First-principles data

BAlN2 (space group Pca21, no. 29), -1.5% biaxial strain in the (001) plane
functional: r2SCAN
electron effective mass: 0.53 m0

Ga3AlO6 (space group R3, no. 146), +2% biaxial strain in the (0001) plane
functional: PBEsol
electron effective mass: 0.25 m0

CdI2-type NiO2, +2.25% shear strain between [11-20] and [1-100]
functional: LDA
remark: doubtful
electron effective mass: 0.64 m0

Cu3ClI2 (space group Imm2)
functional: TASK
electron effective mass: 0.26 m0

C14H4I6N4 (space group P-1, no. 2)
functional: rVV10
remark: doubtful
electron effective mass: 4.59 m0

Cd2MgTe3 (space group Cc, no. 9), +1% uniaxial strain along [010], other dimensions held
functional: PBEsol
electron effective mass: 0.10 m0

Sr10N4SeS3 (space group P1, no. 1)
functional: HSE12s+SOC
electron effective mass: 0.31 m0

IrSc3O6 (space group R-3, no. 148), -1% biaxial strain in the (0001) plane
functional: r2SCAN
electron effective mass: 2.50 m0